r2SCAN run on intermetallic Mg3VIr4 (P4/mmm, #123) finished: formation energy per atom = -0.43 eV per atom
r2SCAN run on zirconium manganese gallium germanide (ZrMn6GaGe5) (P-6m2, #187) finished: formation energy per atom = -0.27 eV per atom